First-principles data

crystal	space group	case	theory	remark	result	measured
Heusler Co2MnGa	Fm-3m	Zn substituting for Ga, 1 in 8	SevenNet-0 (machine-learned potential)	-	substitutional energy 0.75 eV	-
triclinic Hf<sub>3</sub>Zr<sub>4</sub>ON<sub>6</sub>	P-1	close pair	GGA-PBE	-	near-Fermi-level density of states (DOS, window half-width ≈ 0.4 eV) 0.346 states/eV per atom; pair interaction energy (negative = attractive) 0.170 eV	-
cubic TaC	F-43m	(110) face, 8.5 Å film	r²SCAN	-	workfunction 4.15 eV	TaC (Fm-3m): work function 3.8 eV
rhombohedral ScInO<sub>3</sub>	R3c	-	r²SCAN	-	isotropic shear modulus μ (Hill approximation) 76.12 GPa; Hill-averaged Young's modulus 200.4 GPa; maximum phonon frequency at Γ (simulation cell) 637.4 cm-1; mixing enthalpy with respect to R-3c In<sub>2</sub>O<sub>3</sub> and R-3c Sc<sub>2</sub>O<sub>3</sub> 18.69 meV atom⁻¹; ν<sub>H</sub> 0.317; longitudinal acoustic velocity (polycrystalline average) 7.090 km/s	-
rhombohedral SnSb<sub>2</sub>Te<sub>4</sub>	R-3m	isolated sheet, 2 layers	rev-vdW-DF2	-	mean distance to the closest neighbouring atom 3.078 angstrom; out-of-plane distance between the outermost atoms 25.01 angstrom; mean layer spacing 13.88 angstrom	-
monoclinic ZrTi<sub>3</sub>O<sub>8</sub>	Pm	neutral vacant O site (site 8 of 8), 24-atom cell, from the pure elements	r²SCAN	-	E<sub>form</sub> 5.53 eV	-
monoclinic SnSSe	Cm	isolated sheet, 1 layer	HSE06@PBE	doubtful	ionisation energy 6.62 eV	-
cristobalite-type GeO<sub>2</sub>	P4<sub>1</sub>2<sub>1</sub>2	(001) face, 5.5 Å film	SCAN	-	E<sub>vac</sub> − E<sub>CBM</sub> 6.21 eV	-